Simulation summary

formula  space group  method  result
B4PAsSb2  Pmm2, no. 25  PBEsol  shear modulus (Hill average) 105.5 GPa; Young's modulus (Hill average) 247.5 GPa; Poisson's ratio (Hill average) 0.173; Vickers hardness (empirical estimate) 15.93 GPa; longitudinal speed of sound in a polycrystal 7.035 km/s; transverse speed of sound in a polycrystal 4.425 km/s
BeCdSi2As4  I-4, no. 82  PET-OMAD-S (machine-learned potential)  shear modulus (Hill average) 39.68 GPa; Young's modulus (Hill average) 100.3 GPa; elastic constant C11 108.0 GPa; elastic constant C12 52.07 GPa; elastic constant C13 53.12 GPa; elastic constant C33 105.4 GPa